the gas-phase oxidative addition CuCl + GeH4 → CuH(GeH3)Cl was studied in transition-state theory with Eckart tunneling on ωB97M-V//ωB97X-D3(BJ) (remark: this method missed its lab check on rates; needs a change of spin, so may be far slower; may be far slower at low pressure; a path in another spin may be far faster), where its log10 of the reactive fraction of collisions (spin-triplet route, 100 °C, infinite-pressure limit) equals -37.7, its log10 of the reactive fraction of collisions (spin-triplet route, 200 °C, infinite-pressure limit) equals -30.0, its log10 of the reactive fraction of collisions (spin-triplet route, 300 °C, infinite-pressure limit) equals -25.0 and its log10 of the reactive fraction of collisions (spin-triplet route, 400 °C, infinite-pressure limit) equals -21.4.
the protolysis of CpRh(C2H4)2 by CH3CH2OH in the gas phase, giving Rh(CH3CH2O)(C2H4)2 and cyclopentadiene was studied in transition-state theory with Eckart tunneling on ωB97M-V//ωB97X-D3(BJ) (remark: this method missed its lab check on rates), where its log10 per-collision reaction probability (HPL, 100 °C) equals -24.8, its log10 per-collision reaction probability (HPL, 200 °C) equals -21.0, its log10 per-collision reaction probability (HPL, 300 °C) equals -18.4 and its log10 per-collision reaction probability (HPL, 400 °C) equals -16.6.